Computed values

At the optB88-vdW//rev-vdW-DF2 level, Al(CH3O)I2(ads) → Al(CH3O)I(ads) + I(ads) on Al-terminated D023-ZrAl3(110) (remark: the same calculation in rev-vdW-DF2 missed its lab check) shows an activation barrier from the adsorbed reactant of 0.05 eV and an energy of the transition state relative to the gas-phase reactant of -3.00 eV. According to PW6B95-D3(BJ)//ωB97X-D3(BJ), the gas-phase ligand exchange SiHCl3 + In(CH3)3 → SiCl3CH3 + InH(CH3)2 (remark: not checked against measurements) has an activation enthalpy at 298 K (from separated reactants, singlet path) of 82.4 kJ/mol. According to ωB97M-V/SMD//B3LYP-D4, the first transition state in the aqueous cleavage of the W-O bond of WO2(OH)-OWO2OH (a cluster model of WO3) by H2SO4 (3 further explicit waters, etchant at 1 mol/L, its parts already together, a path on which the metal first binds the new group; at this point: W-O forms) has a W-O Wiberg bond order (bond to the leaving group) of 0.80 and a W-O Wiberg bond order (forming bond) of 0.04. At the r2SCAN meta-GGA level, an O atom (bonded to 2 In and 1 Ga; 2.65 Å from the defect) at an O vacancy holding two H (charge 0; as two H on metals; the missing O was bonded to 2 In and 2 Ga; nearest metals Ga at 1.8 Å, In at 2.3 Å, Ga at 2.5 Å, In at 2.6 Å and Ga at 3.5 Å) in amorphous In-Ga-O with In:Ga = 3:1 (remark: not checked against measurements; a learned potential made the glass; with the core hole its sign may differ) shows an initial-state O 1s binding-energy shift (relative to its element's mean in the defect-free film) of -0.12 eV and an initial-state O 1s binding-energy shift (relative to the same atom without the defect) of 0.19 eV. According to HISS, an O dangling bond (backed by one Si) with Cl in place of the O near the interface of SiO2 on Si0.75Ge0.25(110) strained to Si (distance from interface 1 into the amorphous SiO2: 5.8 Å) (remark: one site in one model; shallow levels aren't counted) has a stable charge across the gap of Si0.75Ge0.25 of 0.00 e. According to rev-vdW-DF2 with HSE06 band edges, cadmium incorporated on the calcium sublattice in cubic calcium fluoride (μi = μi(pure element) for every species) (remark: not checked against measurements) has a formation energy with Fermi level in mid gap of 5.44 eV and a most stable charge with Fermi level in mid gap of 0.00 e. According to HSE06 hybrid DFT, a complex of germanium incorporated on the aluminum sublattice and lanthanum incorporated on the aluminum sublattice in corundum (aluminum oxide) (charge +2, spin 1/2, about C1 symmetry, nucleus: Al with 6 O at 1.78 to 2.03 Å, 1.99 Å from the atom with the most spin) (remark: the isotropic part lacks core polarization) has an isotropic ²⁷Al hyperfine coupling a of -13.0 MHz and an axial ²⁷Al hyperfine coupling b (A∥ = a + 2b) of 0.65 MHz. According to r2SCAN+rVV10, Pbca-phase ZrO2:Sc (Sc on 6.25% of cation sites) with compensating vacancies on 1.56% and further uncompensated vacancies on 3.12% of O sites (zero stress, one Zr30Sc2O61 special quasirandom structure (SQS)) (remark: not checked against measurements) has a shortest edge of the pseudocubic cell of 5.032 Å, a middle edge of the pseudocubic cell of 5.073 Å and a longest edge of the pseudocubic cell of 5.247 Å.